Computed values

thermal (plasma-free) ALD of Rh on Rh(111), RhH(PF3)4 + H2 chemistry, doses: 10 Pa for 2 s then 100 Pa for 10 s, with 5 s purges by a mean-field microkinetic model on rev-vdW-DF2 (worse than guessing on published processes) (remark: this model missed its lab check; no growth of Rh, with solid Rh2P favoured; that may be false, as this functional puts deposition too far uphill) → net growth per cycle (GPC) of Rh at 100 °C 0.069 atoms/nm²